Within r2SCAN+rVV10, rhombohedral Li₂Pt₂In [R3̄m, No. 166] is found to have a net magnetization of 0.00 Bohr magnetons per atom.
Mo2SiS6 [Cmm2] was studied in evGW0 from r2SCAN, where its smallest direct gap from eigenvalue self-consistent GW0 equals 2.44 eV.
A (100) slab of orthorhombic Mg₃Te₂Se [Cmc2₁, No. 36] was studied in r2SCAN+rVV10, where its E_surf equals 0.46 J m-2.
Within r²SCAN, rhombohedral CsZr₃CoAs₂S₂ [R3̄m, No. 166] is found to have an enthalpy of formation of -1.35 eV atom⁻¹.
Within r²SCAN, high-temperature cubic Ni₃Sn is found to have a calculated density of 9.71 g/cm3, a decomposition energy (negative if stable) of 56 meV per atom, an atomization energy per atom of 4.38 eV atom⁻¹ and a Fermi-level density of states of 0.65 per eV per atom.
Within r²SCAN, tetragonal ThPt₅Al [P4/mmm, No. 123] is found to have a calculated VBM–CBM gap of 0.00 eV.
A (100) slab of tetragonal Sr₅Bi₃O [I4/mcm, No. 140] was studied in r²SCAN, where its r²SCAN adsorption energy E_ads of molecularly adsorbed NH₃ equals -0.88 eV.
Within r2SCAN+rVV10, α-arsenic tritelluride is found to have a calculated VBM–CBM gap of 0.53 eV. Measurements on it find a band gap of 1.0 eV (monoclinic, 0 K).